{"formula": "Ru(0001), with a quarter layer of O in hcp hollows (2×2)", "case": "surface Ru atom (bonded to 9 Ru, and to 2 C of the adsorbate; 1.0 Å below the adsorbate-free surface's top heavy atom) beside intact adsorbed 1,3-dimethylimidazol-2-ylidene, coverage 0.99 per nm²", "xc": "r2SCAN+rVV10", "remark": "a bond of the surface opens", "shortest Ru-Ru bond distance [angstrom]": 2.64, "d_max(Ru–Ru) [angstrom]": 2.76, "substrate–adsorbate bond distance d(Ru–C) [angstrom]": 2.16}